Simulation summary

## monoclinic hafnium oxide in No. 14, W-for-Hf substitution complexed with a Sc-for-Hf substitution, charge +2, spin 1/2, about C1 symmetry, nucleus: O with 3 Hf at 2.04 to 2.18 Å, 2.74 Å from the atom with the most spin
r²SCAN on HSE06 geometries results
remark: in a test radical the isotropic part was over 25% off the all-electron value
Fermi contact hyperfine coupling a<sub>iso</sub> of ¹⁷O: -12.7 MHz
¹⁷O dipolar hyperfine coupling T (A∥ = a<sub>iso</sub> + 2T): -12.1 MHz

## COOH adsorbed on Ir(211) precovered with 1.6 (Cp) per nm², 1.82 nm² cell
optB88-vdW//rev-vdW-DF2 results
remark: the same calculation in rev-vdW-DF2 missed its lab check on clean surfaces; the clean surface's cell may differ in width
shift in adsorption energy vs. the clean surface (positive if weaker): -0.07 eV

## clean Pt(111), ordered monolayer of the phosphonic acid C6H7O3P (R-PO(OH)2 → RPO3H* + ½ H2, R = phenyl), grafting density 3.75 molecules/nm², 1 per simulation cell
BEEF-vdW on rev-vdW-DF2 geometries results
remark: not checked against measurements
monolayer formation energy per molecule from the uncoated substrate and the vapor (negative values favorable): -0.68 eV
Φ<sub>bare</sub>: 5.92 eV

## interstitial F in amorphous In-Ga-Zn oxide (In:Ga:Zn = 4:2:3), at a site where it rests at charge -1 as a fluoride ion, with F bonded to Zn at 2.05 Å, In at 2.19 Å, In at 2.31 Å, Fermi level at the conduction band minimum, against ½F2
DD-PBE0 results
remark: a learned potential made the glass; not checked against measurements; one site in one model; includes a lasting rearrangement of the glass
E<sub>form</sub>, charge state -1: -4.28 eV